First-principles data

compound	symmetry	system	functional	strain energy [meV/atom]	⟨σ∥⟩ (tension positive) [GPa]
TaWN2	Pmm2	+0.5% biaxial strain in the (010) plane	MACE-MPA-0 (machine-learned potential)	1.127	3.485